First-principles data

r2SCAN+rVV10 predicts that an adsorbed silver cluster of 6 atoms on clean monoclinic HfO2(-111) (minimum-energy configuration found, non-reacted with the surface) (remark: this method missed its lab check) has a −E_form per atom of the adsorbed cluster, relative to isolated adatoms (positive = stable) of 1.12 eV, a binding energy of one atom to the rest of the adsorbed cluster, relative to an isolated adatom (positive if bound) of 1.66 eV, a formation energy per atom with respect to bulk metal of 1.07 eV, an Eb = (E_slab + n E_atom − E_cluster/slab)/n of 2.10 eV, an energy required to break up into separate 4- and 2-atom clusters on the surface of 1.02 eV and an energy required to break up into separate 3- and 3-atom clusters on the surface of 1.81 eV.

DFT-PBEsol predicts that W_3 cluster on the clean Ti-terminated TiN(111) surface (minimum-energy configuration found, non-reacted with the surface) (remark: the same calculation in r2SCAN+rVV10 missed its lab check; includes a change of the slab's own moment; the program warned about an electronic state; the slab's magnetism may be an artefact) has a −E_form per atom of the adsorbed cluster, relative to isolated adatoms (positive = stable) of 1.10 eV and a binding energy of one atom to the rest of the adsorbed cluster, relative to an isolated adatom (positive if bound) of 1.56 eV.

r2SCAN+rVV10 predicts that Ru_2/θ-TaN(0001) with 1 ML NH occupying the next N sites (minimum-energy configuration found, non-reacted with the surface) (remark: this method missed its lab check; rests on an intact structure that is metastable against reacting with the surface; the program warned about an electronic state; the slab's magnetism may be an artefact; an idealized termination) has a −E_form per atom of the adsorbed cluster, relative to isolated adatoms (positive = stable) of 0.20 eV, a binding energy of one atom to the rest of the adsorbed cluster, relative to an isolated adatom (positive if bound) of 0.40 eV, a formation energy per atom with respect to bulk metal of 3.95 eV and an Eb = (E_slab + n E_atom − E_cluster/slab)/n of 2.72 eV.

DFT-PBEsol gives a 6-atom Pd cluster on graphene (lowest form found, unreacted with the surface) (remark: the same calculation in r2SCAN+rVV10 missed its lab check) a −E_form per atom of the adsorbed cluster, relative to isolated adatoms (positive = stable) of 1.07 eV, a binding energy of one atom to the rest of the adsorbed cluster, relative to an isolated adatom (positive if bound) of 1.69 eV, a formation energy per atom with respect to bulk metal of 1.84 eV, an Eb = (E_slab + n E_atom − E_cluster/slab)/n of 2.60 eV, an energy required to break up into separate 4- and 2-atom clusters on the surface of 2.54 eV and an energy required to break up into separate 3- and 3-atom clusters on the surface of 3.25 eV.

RPBE gives 6-atom In nucleus on an Al(111) substrate (minimum-energy configuration found, non-reacted with the surface) (remark: the same calculation in r2SCAN+rVV10 missed its lab check; a larger cell may hold a lower, longer shape; a cluster changed between flat and heaped in this method) a −E_form per atom of the adsorbed cluster, relative to isolated adatoms (positive = stable) of 0.13 eV, a binding energy of one atom to the rest of the adsorbed cluster, relative to an isolated adatom (positive if bound) of 0.18 eV, an Eb = (E_slab + n E_atom − E_cluster/slab)/n of 2.04 eV, an energy required to break up into separate 4- and 2-atom clusters on the surface of 0.22 eV and an energy required to break up into separate 3- and 3-atom clusters on the surface of 0.24 eV.

HSE06+D3(BJ)//r2SCAN+rVV10 gives Mo_n (n = 2) on an α-cristobalite SiO2(101) slab with 4.9 surface Si-H bonds per nm² (minimum-energy configuration found, non-reacted with the surface) (remark: the same calculation in r2SCAN+rVV10 missed its lab check; rests on an intact structure that is metastable against reacting with the surface) a −E_form per atom of the adsorbed cluster, relative to isolated adatoms (positive = stable) of 1.13 eV, a binding energy of one atom to the rest of the adsorbed cluster, relative to an isolated adatom (positive if bound) of 2.27 eV and an Eb = (E_slab + n E_atom − E_cluster/slab)/n of 1.51 eV.

rev-vdW-DF2 predicts that 2-atom Fe cluster on H-passivated Si(111) with one H per surface Si atom (most stable structure found, including reactions with the surface) (remark: the same calculation in r2SCAN+rVV10 missed its lab check; it reacts with the surface, and a lower structure may well be missing) has a −E_form per atom of the adsorbed cluster, relative to isolated adatoms (positive = stable) of 0.12 eV, a formation energy per atom with respect to bulk metal of 2.11 eV and an Eb = (E_slab + n E_atom − E_cluster/slab)/n of 2.92 eV.

rev-vdW-DF2 predicts that Ti_2 cluster on hydroxylated α-Al2O3(0001) with 15.3 bridging OH groups per nm² (most stable structure found, including reactions with the surface) (remark: the same calculation in r2SCAN+rVV10 missed its lab check; it reacts with the surface, and a lower structure may well be missing) has a −E_form per atom of the adsorbed cluster, relative to isolated adatoms (positive = stable) of 2.06 eV, a formation energy per atom with respect to bulk metal of 1.86 eV and an Eb = (E_slab + n E_atom − E_cluster/slab)/n of 3.53 eV.

HSE06+D3(BJ)//r2SCAN+rVV10 gives Ir_4/1T-PtSe2 (monolayer) (minimum-energy configuration found, non-reacted with the surface) (remark: the same calculation in r2SCAN+rVV10 missed its lab check; a much lower form may have been missed; rests on an intact structure that is metastable against reacting with the surface; the program warned about an electronic state) a −E_form per atom of the adsorbed cluster, relative to isolated adatoms (positive = stable) of 1.66 eV, an Eb = (E_slab + n E_atom − E_cluster/slab)/n of 4.22 eV and an energy required to break up into separate 2- and 2-atom clusters on the surface of 3.29 eV.

HSE06+D3(BJ)//r2SCAN+rVV10 predicts that Co_6 on clean GaN(10-10) (minimum-energy configuration found, non-reacted with the surface) (remark: the same calculation in r2SCAN+rVV10 missed its lab check; the program warned about an electronic state) has a −E_form per atom of the adsorbed cluster, relative to isolated adatoms (positive = stable) of 0.43 eV, an Eb = (E_slab + n E_atom − E_cluster/slab)/n of 2.81 eV and an energy required to break up into separate 4- and 2-atom clusters on the surface of 1.22 eV.

DFT-PBEsol predicts that Bi 4-mer on monolayer hexagonal BN (minimum-energy configuration found, non-reacted with the surface) (remark: the same calculation in r2SCAN+rVV10 missed its lab check) has a −E_form per atom of the adsorbed cluster, relative to isolated adatoms (positive = stable) of 2.39 eV, a binding energy of one atom to the rest of the adsorbed cluster, relative to an isolated adatom (positive if bound) of 4.00 eV, an Eb = (E_slab + n E_atom − E_cluster/slab)/n of 2.43 eV and an energy required to break up into separate 2- and 2-atom clusters on the surface of 3.39 eV.

RPBE gives 4-atom In nucleus on a Cu(111) substrate (minimum-energy configuration found, non-reacted with the surface) (remark: the same calculation in r2SCAN+rVV10 missed its lab check) a −E_form per atom of the adsorbed cluster, relative to isolated adatoms (positive = stable) of -0.02 eV, a binding energy of one atom to the rest of the adsorbed cluster, relative to an isolated adatom (positive if bound) of 0.00 eV, an Eb = (E_slab + n E_atom − E_cluster/slab)/n of 2.15 eV and an energy required to break up into separate 2- and 2-atom clusters on the surface of 0.06 eV.

RPBE gives a 2-atom W cluster on bare WC(0001), ending in W (lowest form found, unreacted with the surface) (remark: the same calculation in r2SCAN+rVV10 missed its lab check) a −E_form per atom of the adsorbed cluster, relative to isolated adatoms (positive = stable) of 0.20 eV, a binding energy of one atom to the rest of the adsorbed cluster, relative to an isolated adatom (positive if bound) of 0.39 eV, a formation energy per atom with respect to bulk metal of 1.80 eV and an Eb = (E_slab + n E_atom − E_cluster/slab)/n of 5.85 eV.

r2SCAN+rVV10 gives a 6-atom Ru cluster on bare tetragonal W2N(001), of the β-Mo2N type (lowest form found, unreacted with the surface) (remark: this method missed its lab check; a larger cell may hold a lower, longer shape; rests on an intact structure that is metastable against reacting with the surface; the slab's magnetism may be an artefact; the surface is metastable, as it has a lower form; the flat form isn't level) a −E_form per atom of the adsorbed cluster, relative to isolated adatoms (positive = stable) of 0.19 eV, a binding energy of one atom to the rest of the adsorbed cluster, relative to an isolated adatom (positive if bound) of -0.40 eV, a formation energy per atom with respect to bulk metal of 0.86 eV, an Eb = (E_slab + n E_atom − E_cluster/slab)/n of 5.81 eV, an energy required to break up into separate 4- and 2-atom clusters on the surface of 0.61 eV and an energy required to break up into separate 3- and 3-atom clusters on the surface of 0.63 eV.

r2SCAN+rVV10 gives a 6-atom Cu cluster on β-Si3N4(0001) with 6.0 Si-H and 6.0 NH per nm² (minimum-energy configuration found, non-reacted with the surface) (remark: this method missed its lab check; rests on an intact structure that is metastable against reacting with the surface) a −E_form per atom of the adsorbed cluster, relative to isolated adatoms (positive = stable) of 1.58 eV, a binding energy of one atom to the rest of the adsorbed cluster, relative to an isolated adatom (positive if bound) of 2.62 eV, a formation energy per atom with respect to bulk metal of 1.67 eV, an Eb = (E_slab + n E_atom − E_cluster/slab)/n of 2.47 eV, an energy required to break up into separate 4- and 2-atom clusters on the surface of 2.31 eV and an energy required to break up into separate 3- and 3-atom clusters on the surface of 3.17 eV.

rev-vdW-DF2 predicts that Ir_6 on clean MgO(100) (minimum-energy configuration found, non-reacted with the surface) (remark: the same calculation in r2SCAN+rVV10 missed its lab check) has a −E_form per atom of the adsorbed cluster, relative to isolated adatoms (positive = stable) of 2.88 eV, a formation energy per atom with respect to bulk metal of 2.65 eV, an Eb = (E_slab + n E_atom − E_cluster/slab)/n of 5.06 eV, an energy required to break up into separate 4- and 2-atom clusters on the surface of 4.96 eV and an energy required to break up into separate 3- and 3-atom clusters on the surface of 5.33 eV.

DFT-PBEsol gives 2-atom Au nucleus on a Ru(0001) substrate (minimum-energy configuration found, non-reacted with the surface) (remark: the same calculation in r2SCAN+rVV10 missed its lab check) a −E_form per atom of the adsorbed cluster, relative to isolated adatoms (positive = stable) of 0.06 eV, a binding energy of one atom to the rest of the adsorbed cluster, relative to an isolated adatom (positive if bound) of 0.13 eV, a formation energy per atom with respect to bulk metal of -0.01 eV and an Eb = (E_slab + n E_atom − E_cluster/slab)/n of 3.74 eV.

RPBE predicts that 6-atom Ag nucleus on an Ir(111) substrate (minimum-energy configuration found, non-reacted with the surface) (remark: the same calculation in r2SCAN+rVV10 missed its lab check) has a −E_form per atom of the adsorbed cluster, relative to isolated adatoms (positive = stable) of 0.04 eV, a binding energy of one atom to the rest of the adsorbed cluster, relative to an isolated adatom (positive if bound) of 0.07 eV, a formation energy per atom with respect to bulk metal of -0.07 eV, an Eb = (E_slab + n E_atom − E_cluster/slab)/n of 2.09 eV, an energy required to break up into separate 4- and 2-atom clusters on the surface of 0.14 eV and an energy required to break up into separate 3- and 3-atom clusters on the surface of 0.09 eV.

DFT-PBEsol predicts that a 2-atom Ir cluster on monolayer WSe2 (lowest form found, unreacted with the surface) (remark: the same calculation in r2SCAN+rVV10 missed its lab check; rests on an intact structure that is metastable against reacting with the surface; its magnetic state differs between methods) has a −E_form per atom of the adsorbed cluster, relative to isolated adatoms (positive = stable) of 0.45 eV, a binding energy of one atom to the rest of the adsorbed cluster, relative to an isolated adatom (positive if bound) of 0.89 eV, a formation energy per atom with respect to bulk metal of 4.48 eV and an Eb = (E_slab + n E_atom − E_cluster/slab)/n of 3.90 eV.

r2SCAN+rVV10 gives 5-atom W nucleus on a Mo(110) substrate (minimum-energy configuration found, non-reacted with the surface) (remark: this method missed its lab check) a −E_form per atom of the adsorbed cluster, relative to isolated adatoms (positive = stable) of 0.58 eV, a binding energy of one atom to the rest of the adsorbed cluster, relative to an isolated adatom (positive if bound) of 0.56 eV, a formation energy per atom with respect to bulk metal of 1.27 eV, an Eb = (E_slab + n E_atom − E_cluster/slab)/n of 7.08 eV and an energy required to break up into separate 3- and 2-atom clusters on the surface of 1.30 eV.

r2SCAN+rVV10 gives a 2-atom Co cluster on bare TiC(100) (lowest form found, unreacted with the surface) (remark: this method missed its lab check) a −E_form per atom of the adsorbed cluster, relative to isolated adatoms (positive = stable) of 0.44 eV, a binding energy of one atom to the rest of the adsorbed cluster, relative to an isolated adatom (positive if bound) of 0.88 eV and an Eb = (E_slab + n E_atom − E_cluster/slab)/n of 3.40 eV.

DFT-PBEsol gives 5-atom Sn nucleus on a Ta(110) substrate (minimum-energy configuration found, non-reacted with the surface) (remark: the same calculation in r2SCAN+rVV10 missed its lab check) a −E_form per atom of the adsorbed cluster, relative to isolated adatoms (positive = stable) of 0.33 eV, a binding energy of one atom to the rest of the adsorbed cluster, relative to an isolated adatom (positive if bound) of 0.22 eV and an energy required to break up into separate 3- and 2-atom clusters on the surface of 0.46 eV.

DFT-PBEsol gives 5-atom Bi nucleus on a W(110) substrate (minimum-energy configuration found, non-reacted with the surface) (remark: the same calculation in r2SCAN+rVV10 missed its lab check) a −E_form per atom of the adsorbed cluster, relative to isolated adatoms (positive = stable) of -0.05 eV, an Eb = (E_slab + n E_atom − E_cluster/slab)/n of 4.59 eV and an energy required to break up into separate 3- and 2-atom clusters on the surface of 0.03 eV.

DFT-PBEsol gives a 2-atom W cluster on bare wurtzite ZnO(10-10) (lowest form found, unreacted with the surface) (remark: the same calculation in r2SCAN+rVV10 missed its lab check; rests on an intact structure that is metastable against reacting with the surface) a −E_form per atom of the adsorbed cluster, relative to isolated adatoms (positive = stable) of 2.25 eV, a binding energy of one atom to the rest of the adsorbed cluster, relative to an isolated adatom (positive if bound) of 4.49 eV, a formation energy per atom with respect to bulk metal of 4.03 eV and an Eb = (E_slab + n E_atom − E_cluster/slab)/n of 5.11 eV.

DFT-PBEsol gives a 3-atom Ta cluster on bare β-Mo2N(001) (lowest form found, unreacted with the surface) (remark: the same calculation in r2SCAN+rVV10 missed its lab check; rests on an intact structure that is metastable against reacting with the surface) a −E_form per atom of the adsorbed cluster, relative to isolated adatoms (positive = stable) of 0.40 eV, a binding energy of one atom to the rest of the adsorbed cluster, relative to an isolated adatom (positive if bound) of 0.77 eV, a formation energy per atom with respect to bulk metal of 1.46 eV and an Eb = (E_slab + n E_atom − E_cluster/slab)/n of 7.47 eV.

rev-vdW-DF2 gives Rh_2 on clean AlN(10-10) (minimum-energy configuration found, non-reacted with the surface) (remark: the same calculation in r2SCAN+rVV10 missed its lab check) a −E_form per atom of the adsorbed cluster, relative to isolated adatoms (positive = stable) of 0.60 eV, a binding energy of one atom to the rest of the adsorbed cluster, relative to an isolated adatom (positive if bound) of 1.20 eV, a formation energy per atom with respect to bulk metal of 1.84 eV and an Eb = (E_slab + n E_atom − E_cluster/slab)/n of 4.27 eV.

r2SCAN+rVV10 predicts that a 5-atom Ir cluster on bare rutile TiO2(110) (lowest form found, unreacted with the surface) (remark: this method missed its lab check; depends on the slab's thickness) has a −E_form per atom of the adsorbed cluster, relative to isolated adatoms (positive = stable) of 2.32 eV, a binding energy of one atom to the rest of the adsorbed cluster, relative to an isolated adatom (positive if bound) of 2.92 eV, a formation energy per atom with respect to bulk metal of 2.59 eV, an Eb = (E_slab + n E_atom − E_cluster/slab)/n of 4.99 eV and an energy required to break up into separate 3- and 2-atom clusters on the surface of 3.62 eV.

RPBE predicts that Ir_2 on clean ZrN(100) (minimum-energy configuration found, non-reacted with the surface) (remark: the same calculation in r2SCAN+rVV10 missed its lab check) has a −E_form per atom of the adsorbed cluster, relative to isolated adatoms (positive = stable) of 0.28 eV, a binding energy of one atom to the rest of the adsorbed cluster, relative to an isolated adatom (positive if bound) of 0.57 eV, a formation energy per atom with respect to bulk metal of 1.42 eV and an Eb = (E_slab + n E_atom − E_cluster/slab)/n of 5.11 eV.

RPBE predicts that Ir_2 on clean IrO2(110) (minimum-energy configuration found, non-reacted with the surface) (remark: the same calculation in r2SCAN+rVV10 missed its lab check; may include a change of the surface itself; the thin slab distorts) has a −E_form per atom of the adsorbed cluster, relative to isolated adatoms (positive = stable) of 0.97 eV and a binding energy of one atom to the rest of the adsorbed cluster, relative to an isolated adatom (positive if bound) of 1.95 eV.

r2SCAN+rVV10 gives a 2-atom Ir cluster on bare CoSi2(111), ending in a Si-Co-Si trilayer (lowest form found, including any reaction with the surface) (remark: this method missed its lab check; it reacts with the surface, and a lower structure may well be missing) a −E_form per atom of the adsorbed cluster, relative to isolated adatoms (positive = stable) of -0.87 eV, a formation energy per atom with respect to bulk metal of 0.48 eV and an Eb = (E_slab + n E_atom − E_cluster/slab)/n of 7.10 eV.

r2SCAN+rVV10 gives a cluster of 5 Ag atoms on adsorbate-free Ge(100) in the p(2×2) buckled-dimer reconstruction (minimum-energy configuration found, non-reacted with the surface) (remark: this method missed its lab check; may include a change of the surface itself) a −E_form per atom of the adsorbed cluster, relative to isolated adatoms (positive = stable) of 0.39 eV.

r2SCAN+rVV10 predicts that iron cluster (n = 2) on a monolayer MoS2 support (minimum-energy configuration found, non-reacted with the surface) (remark: this method missed its lab check; rests on an intact structure that is metastable against reacting with the surface) has a −E_form per atom of the adsorbed cluster, relative to isolated adatoms (positive = stable) of 0.16 eV, a binding energy of one atom to the rest of the adsorbed cluster, relative to an isolated adatom (positive if bound) of 0.31 eV, a formation energy per atom with respect to bulk metal of 2.66 eV and an Eb = (E_slab + n E_atom − E_cluster/slab)/n of 2.22 eV.